{"compound": "Rb4H3Cl", "space_group": "Cmmm", "method": "r²SCAN+rVV10 shifted to the HSE06 gap", "long-wavelength refractive index": 1.59, "electronic contribution to the dielectric constant": 2.53, "refractive index n (λ = 589 nm)": 1.63, "long-wavelength Δn": 0.002, "Δn at 589 nm": 0.003, "Abbe coefficient": 21}